We ran DFT (PBEsol) on neutral cobalt on the nickel site in Co4NiCu [P-6] (36-atom cell, from the pure elements) and found that its defect formation enthalpy ΔH_f is -0.04 eV. We ran HSE06 hybrid DFT on a neutral vacancy on the tellurium sublattice in CsBiSTe [R3m] (28-atom cell, from the pure elements) (remark: doubtful: it includes the strain energy of another functional's geometry) and found that its defect formation enthalpy ΔH_f is 1.74 eV. When a neutral vacancy on the chromium sublattice in CrAl2 [Cmcm] (48-atom cell, Cr-rich) is calculated with AM05 (remark: doubtful: it includes the strain energy of another functional's geometry), the defect formation enthalpy ΔH_f is 1.12 eV. When a neutral Sn vacancy (site 1 of 3) in Sn5TeSe5 [P-1] (33-atom cell, from the pure elements) is calculated with r2SCAN meta-GGA, the defect formation enthalpy ΔH_f is 0.34 eV.